Computed values

LDA gives HfGaAl2 [I4/mmm] a formation enthalpy of -0.46 eV atom⁻¹.

PET-MAD-S 1.6+D3(BJ) (machine-learned potential) predicts that ZrTi3F8 [R3m] has a formation enthalpy of -3.11 eV atom⁻¹.

HSE06 predicts that Ag2InGaSe4 [I-42m] has a formation enthalpy of -0.55 eV atom⁻¹.

HSE06 gives triclinic CO8Si3 [P1] (remark: doubtful: it includes the strain energy of another functional's geometry) a formation enthalpy of -2.35 eV atom⁻¹.

HSE06 gives tetragonal LiO2Y a formation enthalpy of -3.02 eV atom⁻¹.

rVV10 gives cubic NPtTa3 [Pm-3m] a formation enthalpy of -0.65 eV atom⁻¹.

RPA@r²SCAN predicts that orthorhombic BaO2 [Immm] has a formation enthalpy of -2.07 eV atom⁻¹. Experiment gives BaO2 (I4/mmm) a formation enthalpy of -634 kJ/mol, or -2.19 eV/atom (298 K).

PBEsol predicts that rhombohedral Ga4HgP4S [R3m] has a formation enthalpy of -0.37 eV atom⁻¹.